PBE+SOC run on lithium iodide [#225], +2% [001] uniaxial strain, lateral dimensions fixed finished: energy relative to the unstrained cell = 1.046 meV/atom, uniaxial stress, positive in tension = 0.583 GPa